Calculated properties

## InZn<sub>3</sub>LuO<sub>6</sub> (R3m)
rev-vdW-DF2 results
formation energy: -1.99 eV per atom